Simulation summary

Calculations on an additional iridium atom in the amorphous MgSiO$_{3}$ matrix (net charge +1, mean of per-cell minimum-energy sites) with r²SCAN (remark: this method missed its lab check; a learned potential made the glass) yield a first-neighbour distance of the Ir atom of 1.94 Å.